When LiReO4 [Cmcm] is calculated with HSE, the magnetic moment is 0.0 Bohr magnetons per atom. We ran r²SCAN on In2Sr3O6 [#167] and found that its rigidity modulus is 54 GPa and its Young modulus is 138 GPa. We ran GGA-PBEsol on BeCu15B16PSe31 [#1] and found that its V/N is 16 Å3/atom. When Ir3NiSi4 [#146] (spin polarization neglected) is calculated with r²SCAN, the heat of formation is -0.5 eV per atom.